First-principles data

1. Si (silicon), (111) face, 15.7 Å film, hydrogen-capped: PBE ionization potential (IP) 4.73 eV